Crystal  Case  Theory  Remark  Result
Ta(CH3)3(NH)Cl2* + H* → Ta(CH3)2(NH)Cl2* + CH4* on the N-terminated ε-TaN(10-11) surface  -  harmonic transition-state theory on RPBE//rev-vdW-DF2  the path may rise further; a lower path, on which other bonds change too, may exist; only an estimate, as no saddle converged  log10 of the forward rate constant in s⁻¹ at 200 °C, per site at unit coverages -2.2; log10 of the forward rate constant in s⁻¹ at 300 °C, per site at unit coverages 0.7; log10 of the forward rate constant in s⁻¹ at 400 °C, per site at unit coverages 2.7; log₁₀(k_−1/s⁻¹), reverse step, per site with θ = 1 for each reacting adsorbate, T = 300 °C -10.8
dissociation of adsorbed CCCH(O)O into adsorbed CCCHO and O on Ir(100)  -  harmonic transition-state theory on r2SCAN+rVV10//rev-vdW-DF2  the same calculation in rev-vdW-DF2 missed its lab check on barriers  log10 kf(200 °C) in s⁻¹ 10.6; log10 kf(300 °C) in s⁻¹ 11.2; log10 kf(400 °C) in s⁻¹ 11.5; log₁₀(k_−1/s⁻¹), reverse step, per site with θ = 1 for each reacting adsorbate, T = 300 °C 3.4
reaction Ru(C6H6)(chd)* → Ru(C6H6)* + chd* on Ru(10-15) precovered with 11.8 H per nm²  1.69 nm² cell, chd: 1,3-cyclohexadiene  harmonic transition-state theory on rev-vdW-DF2  this method missed its lab check on clean surfaces' barriers; an adsorbate's ring lies on the surface, and has nearly left its metal; DFT didn't follow the whole path; may be too fast, as any rise to the separated fragments isn't counted  log10 kf(200 °C) in s⁻¹ 8.9; log10 kf(300 °C) in s⁻¹ 9.8; log10 kf(400 °C) in s⁻¹ 10.4
ring-opening step cyclo[CCCCHCH]* → CCHCHCC* on Si/Ti-terminated Ti5Si3(0001)  -  harmonic transition-state theory on r2SCAN+rVV10//rev-vdW-DF2  the same calculation in rev-vdW-DF2 missed its lab check on barriers; run without spin, with rev-vdW-DF2's change with spin added; the program warned about an electronic state  log10 kf(200 °C) in s⁻¹ -1.7; log10 kf(300 °C) in s⁻¹ 1.0; log10 kf(400 °C) in s⁻¹ 2.8; log10(k_−1/s⁻¹), reverse step, T = 300 °C 7.7
reaction Al(C2H5)3* + RuF5* → Al(C2H5)3F* + RuF4* on the Al/Ru-terminated RuAl(110) surface  -  harmonic transition-state theory on optB88-vdW//rev-vdW-DF2  the same calculation in rev-vdW-DF2 missed its lab check on barriers; further bonds break past the saddle  log10 of the forward rate constant in s⁻¹ at 200 °C, per site at unit coverages 6.4; log10 of the forward rate constant in s⁻¹ at 300 °C, per site at unit coverages 7.4; log10 of the forward rate constant in s⁻¹ at 400 °C, per site at unit coverages 8.0
the reaction CH3CH2I* → CH3CHI* + H* on Pt(111)  -  harmonic transition-state theory on rev-vdW-DF2  this method missed its lab check on barriers  log10 kf(200 °C) in s⁻¹ 3.1; log10 kf(300 °C) in s⁻¹ 4.8; log10 kf(400 °C) in s⁻¹ 6.0; log₁₀(k_−1/s⁻¹), reverse step, per site with θ = 1 for each reacting adsorbate, T = 300 °C 1.9; base-10 logarithm of the reactive sticking coefficient at 300 °C -1.2
dissociation of adsorbed SiH2Cl2 into adsorbed SiHCl2 and H on the Si-terminated C54-TiSi2(111) surface precovered with 4.4 CH3CH(CH3)O/nm²  lateral cell area: 1.36 nm²  harmonic transition-state theory on RPBE//rev-vdW-DF2  the surface itself rearranges; the layer rearranges into a lower form than its reference; an adsorbed state may be short-lived; the layer has a lower arrangement that the search missed; counts from the reactant's rearranged layer; the top may be too high, as its layer is in a higher form than the reactant's; the search may have missed a lower arrangement of the layer; getting through the layer probably has a higher barrier; the reactant is unbound in this method, so this means little  log10 kf(200 °C) in s⁻¹ -11.5; log10 kf(300 °C) in s⁻¹ -7.6; log10 kf(400 °C) in s⁻¹ -4.8
elementary step AlCl3* → AlCl2* + Cl* on D0₂₃-type ZrAl3(110) with Al termination  -  harmonic transition-state theory on optB88-vdW//rev-vdW-DF2  the same calculation in rev-vdW-DF2 missed its lab check on barriers  log10 kf(200 °C) in s⁻¹ 11.1; log10 kf(300 °C) in s⁻¹ 11.4; log10 kf(400 °C) in s⁻¹ 11.6; log₁₀(k_−1/s⁻¹), reverse step, per site with θ = 1 for each reacting adsorbate, T = 300 °C 11.1; base-10 logarithm of the reactive sticking coefficient at 300 °C 0.0
cyclo[CH2CH2CHCHCHCHCHCH]* → cyclo[CH2CHCHCHCHCHCHCH]* + H* on the Al/Cu-terminated η2-CuAl(001) surface (axes b < c < a)  -  harmonic transition-state theory on rev-vdW-DF2  this method missed its lab check on barriers  log10 kf(200 °C) in s⁻¹ 2.0; log10 kf(300 °C) in s⁻¹ 4.0; log10 kf(400 °C) in s⁻¹ 5.3; log₁₀(k_−1/s⁻¹), reverse step, per site with θ = 1 for each reacting adsorbate, T = 300 °C 6.3; base-10 logarithm of the reactive sticking coefficient at 300 °C 0.0
CH3CH2I* dissociation into C2H5* + I* on the Mo(110) surface at an acac coverage of 2.3 nm⁻²  1.75 nm² cell, acac: acetylacetonate  harmonic transition-state theory on r2SCAN+rVV10//rev-vdW-DF2  the same calculation in rev-vdW-DF2 missed its lab check on clean surfaces' barriers; the layer has a lower arrangement that the search missed  log10 kf(200 °C) in s⁻¹ 6.4; log10 kf(300 °C) in s⁻¹ 7.5; log10 kf(400 °C) in s⁻¹ 8.4
the reaction CH3CH2CH* → CH3CH2C* + H* on Al/Cu-terminated θ-CuAl2(101)  -  harmonic transition-state theory on r2SCAN+rVV10//rev-vdW-DF2  the same calculation in rev-vdW-DF2 missed its lab check on barriers  log10 kf(200 °C) in s⁻¹ 2.3; log10 kf(300 °C) in s⁻¹ 4.1; log10 kf(400 °C) in s⁻¹ 5.5; log₁₀(k_−1/s⁻¹), reverse step, per site with θ = 1 for each reacting adsorbate, T = 300 °C 6.3
Hf(NH3)F3* → Hf(NH3)F2* + F* on Hf/N-terminated HfN(100)  -  harmonic transition-state theory on optB88-vdW//rev-vdW-DF2  the same calculation in rev-vdW-DF2 missed its lab check on barriers  log10 kf(200 °C) in s⁻¹ 4.5; log10 kf(300 °C) in s⁻¹ 5.8; log10 kf(400 °C) in s⁻¹ 6.7; log₁₀(k_−1/s⁻¹), reverse step, per site with θ = 1 for each reacting adsorbate, T = 300 °C 5.1
reaction Si2Cl6* → 2 SiCl3* on Ni/Si-terminated NiSi(111) precovered with 1.9 Me-amd per nm²  1.54 nm² cell, Me-amd: N,N'-dimethylacetamidinate  harmonic transition-state theory on r2SCAN+rVV10//rev-vdW-DF2  the same calculation in rev-vdW-DF2 missed its lab check on clean surfaces' barriers; the search may have missed a lower arrangement of the layer; only an estimate, as no saddle converged; may be too fast, as any rise to the separated fragments isn't counted  log10 kf(200 °C) in s⁻¹ 3.4; log10 kf(300 °C) in s⁻¹ 4.9; log10 kf(400 °C) in s⁻¹ 6.0; log10 of the reactive uptake coefficient at 300 °C, excluding site blocking by the layer -6.3
cleavage of SiH2I2* into SiH2I* + I* on a TaSi2(10-12) slab terminated by Si and pre-covered by 3.9 N(CH3)2 per nm²  lateral cell area: 1.53 nm²  harmonic transition-state theory on r2SCAN+rVV10//rev-vdW-DF2  the same calculation in rev-vdW-DF2 missed its lab check on clean surfaces' barriers; an adsorbed state may be short-lived; it may split as it lands; the layer rearranges into a higher form than its reference, and a lower one may exist; only an estimate, as no saddle converged  log10 kf(200 °C) in s⁻¹ 3.9; log10 kf(300 °C) in s⁻¹ 5.3; log10 kf(400 °C) in s⁻¹ 6.3
reaction ScHCp2* → ScCp2* + H* on Al/Sc-terminated Al3Sc(111)  -  harmonic transition-state theory on rev-vdW-DF2  this method missed its lab check on barriers; an adsorbate's ring lies on the surface, and has nearly left its metal  log10 kf(200 °C) in s⁻¹ 11.6; log10 kf(300 °C) in s⁻¹ 11.9; log10 kf(400 °C) in s⁻¹ 12.1
surface reaction of acac ligands with adsorbed H2O2 to adsorbed Hacac and OOH on Co(0001)  Hacac: acetylacetone (enol), acac: acetylacetonate  harmonic transition-state theory on optB88-vdW//rev-vdW-DF2  the same calculation in rev-vdW-DF2 missed its lab check on barriers; only an estimate, as no saddle converged; a reactant or product has no intact minimum; further bonds break past the saddle  log10 of the forward rate constant in s⁻¹ at 200 °C, per site at unit coverages 5.5; log10 of the forward rate constant in s⁻¹ at 300 °C, per site at unit coverages 6.5; log10 of the forward rate constant in s⁻¹ at 400 °C, per site at unit coverages 7.3
the reaction cyclo[C(CH2CH3)(SiI3)CHCHCHCH]* → (EtCp)* + SiI3* on Co/Si-terminated CoSi2(110)  -  harmonic transition-state theory on optB88-vdW//rev-vdW-DF2  the same calculation in rev-vdW-DF2 missed its lab check on barriers  log10 kf(200 °C) in s⁻¹ 6.7; log10 kf(300 °C) in s⁻¹ 7.6; log10 kf(400 °C) in s⁻¹ 8.2; log₁₀(k_−1/s⁻¹), reverse step, per site with θ = 1 for each reacting adsorbate, T = 300 °C -5.3; base-10 logarithm of the reactive sticking coefficient at 300 °C -0.2
reaction Al(CH3CH(CH2)CH3)(iPr-amd)* → Al(CH3CH(CH2)CH3)* + iPr-amd* on Al-terminated NiAl(100)  iPr-amd: N,N'-diisopropylacetamidinate  harmonic transition-state theory on RPBE//rev-vdW-DF2  DFT didn't follow the whole path  log10 kf(200 °C) in s⁻¹ 5.1; log10 kf(300 °C) in s⁻¹ 6.6; log10 kf(400 °C) in s⁻¹ 7.6; log₁₀(k_−1/s⁻¹), reverse step, per site with θ = 1 for each reacting adsorbate, T = 300 °C -6.1
reaction Co(CH3N(CH2)CH2CH2N(CH3)CH3)* → Co* + CH3N(CH2)CH2CH2N(CH3)CH3* on Al/Co-terminated CoAl(110) precovered with 2.2 I per nm²  lateral cell area: 0.91 nm²  harmonic transition-state theory on optB88-vdW//rev-vdW-DF2  the same calculation in rev-vdW-DF2 missed its lab check on clean surfaces' barriers; the barrier may be too high, as the path starts above the reactants' lowest state; only an estimate, as no saddle converged  log10 kf(200 °C) in s⁻¹ -3.8; log10 kf(300 °C) in s⁻¹ -0.9; log10 kf(400 °C) in s⁻¹ 1.2; log₁₀(k_−1/s⁻¹), reverse step, per site with θ = 1 for each reacting adsorbate, T = 300 °C 2.6
WOCl4* dissociation to WCl4* + O* on the (112) face of Si-terminated tetragonal WSi2 carrying 4.8 CH3 per nm²  lateral cell area: 1.24 nm²  harmonic transition-state theory on RPBE//rev-vdW-DF2  includes a transfer of charge that depends on the cell, and is probably overstated; may be too fast, as any rise to the separated fragments isn't counted  log10 kf(200 °C) in s⁻¹ -13.3; log10 kf(300 °C) in s⁻¹ -8.9; log10 kf(400 °C) in s⁻¹ -5.8
reaction Si3H8* → SiH3SiH2SiH2* + H* on Si-terminated IrSi(011) (axes b < a < c) precovered with 2.5 CH2CHCH2 per nm²  lateral cell area: 1.57 nm²  harmonic transition-state theory on RPBE//rev-vdW-DF2  it may split as it lands; the saddle has no imaginary mode on a rigid slab; the layer rearranges into a higher form than its reference, and a lower one may exist; the saddle is mainly another motion than the bond's breaking; the reactant is unbound in this method, so this means little  log10 kf(200 °C) in s⁻¹ 4.0; log10 kf(300 °C) in s⁻¹ 5.5; log10 kf(400 °C) in s⁻¹ 6.5
the reaction Pt(CH2CHCH2)2* → Pt(CH2CHCH2)* + CH2CHCH2* on Si-terminated PtSi(011) (axes b < a < c) precovered with 2.5 H per nm²  1.58 nm² cell  harmonic transition-state theory on r2SCAN+rVV10//rev-vdW-DF2  the same calculation in rev-vdW-DF2 missed its lab check on clean surfaces' barriers; the saddle is mainly another motion than the bond's breaking; may be too fast, as any rise to the separated fragments isn't counted  log10 kf(200 °C) in s⁻¹ 8.8; log10 kf(300 °C) in s⁻¹ 9.6; log10 kf(400 °C) in s⁻¹ 10.3; log10 of the reactive uptake coefficient at 300 °C, excluding site blocking by the layer 0.0
cleavage of N2H4* into NH2NH* and H* on the (111) face of rhodium predosed with 2.5 Me-amd per square nanometre  1.57 nm² cell, Me-amd: N,N'-dimethylacetamidinate  harmonic transition-state theory on rev-vdW-DF2  this method missed its lab check on clean surfaces' barriers  log10 kf(200 °C) in s⁻¹ 6.4; log10 kf(300 °C) in s⁻¹ 7.5; log10 kf(400 °C) in s⁻¹ 8.3; log₁₀(k_−1/s⁻¹), reverse step, per site with θ = 1 for each reacting adsorbate, T = 300 °C 3.6
cleavage of cyclo[C(CH3)(SiI3)CHCHCHCH]* to cyclo[C(CH3)(SiI2)CHCHCHCH]* + I* on HfSi(210), Si termination, with axis lengths b < c < a  -  harmonic transition-state theory on rev-vdW-DF2  this method missed its lab check on barriers; an adsorbate has partly split; the barrier may be too low, as DFT didn't follow the whole path; it probably has a faster way to split  log10 kf(200 °C) in s⁻¹ 12.0; log10 kf(300 °C) in s⁻¹ 12.0; log10 kf(400 °C) in s⁻¹ 12.1